formula; symmetry; method; remark; highest optical phonon frequency at Γ [1/cm]
Ca2ZrTiO6; I4/m; MACE-MPA-0 (machine-learned potential); without LO-TO splitting; 799